First-principles data

[mBJ] AlGa₃B₄N₄As₄ (P-6m2): electron effective mass m* = 0.13 m_0